First-principles data

## Au2 Y1 Zn2 (No. 139)
r²SCAN results
permittivity at 633 nm (ε1): -12
permittivity at 633 nm (ε2): 8.1

## As1 La2 Ni2 P1 (No. 187)
r²SCAN results
permittivity at 633 nm (ε1): 8.4
permittivity at 633 nm (ε2): 16

## Al12 Ba1 Ir6 (No. 166)
r²SCAN results
permittivity at 633 nm (ε1): 7.3
permittivity at 633 nm (ε2): 10

## Ir8 La3 Y1 (No. 160)
r²SCAN results
permittivity at 633 nm (ε1): -17
permittivity at 633 nm (ε2): 31

## N1 Sb1 Ti2 (No. 194)
r²SCAN results
permittivity at 633 nm (ε1): -4.0
permittivity at 633 nm (ε2): 19

## Al2 Cu1 Pd9 (No. 123)
r²SCAN results
permittivity at 633 nm (ε1): -10
permittivity at 633 nm (ε2): 23

## Mg1 Pd1 Y2 (No. 123)
r²SCAN results
permittivity at 633 nm (ε1): -2.7
permittivity at 633 nm (ε2): 11

## Au9 Ga3 La1 (No. 12)
r²SCAN results
permittivity at 633 nm (ε1): -13
permittivity at 633 nm (ε2): 16

## TaV3Ga2C2 (P3m1)
r²SCAN results
permittivity at 633 nm (ε1): 7.1
permittivity at 633 nm (ε2): 19

## Hf1 Ir7 (No. 225)
r²SCAN results
permittivity at 633 nm (ε1): -13
permittivity at 633 nm (ε2): 31

## In1 Pt1 Rh1 Zn1 (No. 47)
r²SCAN results
permittivity at 633 nm (ε1): -3.7
permittivity at 633 nm (ε2): 17

## Na6CdGe2 (C2/m)
r²SCAN results
permittivity at 633 nm (ε1): -0.44
permittivity at 633 nm (ε2): 19

## Co1 P1 Pa1 (No. 164)
r²SCAN results
permittivity at 633 nm (ε1): 4.4
permittivity at 633 nm (ε2): 25

## CrRuGa (I4mm)
r²SCAN results
permittivity at 633 nm (ε1): 13
permittivity at 633 nm (ε2): 29

## Ba1 Gd1 O3 (No. 167)
r²SCAN results
permittivity at 633 nm (ε1): -1.5
permittivity at 633 nm (ε2): 1.5

## Ba2 Pd4 Sn3 (No. 64)
r²SCAN results
permittivity at 633 nm (ε1): -4.2
permittivity at 633 nm (ε2): 11

## Ru1 Ta2 V1 (No. 225)
r²SCAN results
permittivity at 633 nm (ε1): 4.6
permittivity at 633 nm (ε2): 31

## In3 Sc3 Se8 Zr1 (No. 166)
r2SCAN+rVV10 results
permittivity at 633 nm (ε1): 14
permittivity at 633 nm (ε2): 5.6

## Ba1 Cu1 Pd1 Sb2 (No. 129)
r²SCAN results
permittivity at 633 nm (ε1): 1.3
permittivity at 633 nm (ε2): 6.4

## S3 Se1 Si2 Y6 (No. 12)
r²SCAN results
permittivity at 633 nm (ε1): 3.1
permittivity at 633 nm (ε2): 8.5

## In1 Zn5 (No. 12)
r²SCAN results
permittivity at 633 nm (ε1): -21
permittivity at 633 nm (ε2): 31

## Cu2 Pd9 Sn1 (No. 123)
r²SCAN results
permittivity at 633 nm (ε1): -12
permittivity at 633 nm (ε2): 18

## Hf1 Pt4 Zn2 Zr1 (No. 123)
r²SCAN results
permittivity at 633 nm (ε1): 9.8
permittivity at 633 nm (ε2): 26

## NiAs-type RhBi
r²SCAN results
permittivity at 633 nm (ε1): -6.0
permittivity at 633 nm (ε2): 13

## Fe3Co3Si2 (R3m)
r²SCAN results
permittivity at 633 nm (ε1): 11
permittivity at 633 nm (ε2): 26

## Ni2 P2 Zr1 (No. 164)
r²SCAN results
permittivity at 633 nm (ε1): 2.2
permittivity at 633 nm (ε2): 14

## Ca3 Cu6 Ga5 (No. 71)
r²SCAN results
permittivity at 633 nm (ε1): -9.7
permittivity at 633 nm (ε2): 15

## Au2 Sn2 Zn1 (No. 11)
r²SCAN results
permittivity at 633 nm (ε1): -26
permittivity at 633 nm (ε2): 18

## Al2 Cu4 Pd1 (No. 139)
r²SCAN results
permittivity at 633 nm (ε1): -13
permittivity at 633 nm (ε2): 6.9

## ordered Mg2.5Zn2.5Pd (No. 71)
r²SCAN results
permittivity at 633 nm (ε1): -17
permittivity at 633 nm (ε2): 20

## Mg4 Pt3 (No. 166)
r²SCAN results
permittivity at 633 nm (ε1): -11
permittivity at 633 nm (ε2): 18

## Mn1 Pd3 (No. 139)
r²SCAN results
permittivity at 633 nm (ε1): -0.86
permittivity at 633 nm (ε2): 26